DFT results

Within PBEsol on HSE06 geometries, interstitial Mn in diamond cubic Si (space group Fd-3m) (charge 0, spin 3/2, about C3v symmetry, nucleus: Si with 4 Si at 2.35 to 2.36 Å, 5.94 Å from the atom with the most spin, mean of 3 alike) (remark: the isotropic part lacks core polarization) is found to have a ²⁹Si isotropic hf coupling (Axx + Ayy + Azz)/3 of 2.73 MHz and a b(²⁹Si) (A∥ = a + 2b) of -0.28 MHz. Within DD-PBE0 on HSE06 geometries, a carbon–silicon divacancy in 4H-silicon carbide (space group P6_3mc) (4H polytype, charge 0, spin 1, on the hexagonal site of Si and the quasi-cubic site of C, about Cs symmetry, nucleus: Si with 4 C at 1.83 to 1.90 Å, 1.83 Å from the atom with the most spin) (remark: the ground state is unsure; the isotropic part lacks core polarization) is found to have a ²⁹Si isotropic hf coupling (Axx + Ayy + Azz)/3 of 10.0 MHz and a b(²⁹Si) (A∥ = a + 2b) of -0.50 MHz. Within r2SCAN on HSE06 geometries, the complex formed by carbon replacing silicon and the nitrogen vacancy in β-silicon nitride (charge -2, spin 1/2, on the N site with 3 Si at a mean 1.74 Å, about C1 symmetry, nucleus: Si with 4 N at 1.73 to 1.76 Å, 2.9 Å from the atom with the most spin) (remark: the isotropic part lacks core polarization) is found to have a ²⁹Si isotropic hf coupling (Axx + Ayy + Azz)/3 of -24.6 MHz and a b(²⁹Si) (A∥ = a + 2b) of -2.39 MHz.